{"compound": "GeSi2N4", "space_group": "Pm", "system": "neutral N vacancy (site 5 of 8), 28-atom cell", "method": "DFT (PBE)", "average outward breathing displacement of the defect's nearest neighbours [Å]": -0.051, "maximum host-atom displacement [Å]": 0.106}
{"compound": "alpha-NiS", "system": "(11-20)-oriented surface, film 8.5 angstroms in thickness", "method": "r2SCAN meta-GGA", "density of states within about 0.4 eV of the Fermi energy [states/eV per atom]": 0.730}
{"compound": "TiMoS2Te2", "space_group": "P3m1", "method": "r2SCAN meta-GGA", "density of states within about 0.4 eV of the Fermi energy [states/eV per atom]": 0.346}
{"compound": "Cs2Ag4Cl4IBr", "space_group": "Pm", "method": "DFT (PBEsol)", "orientationally averaged electronic relative permittivity ε_r,∞": 3.562, "polarization-averaged long-wavelength refractive index": 1.887}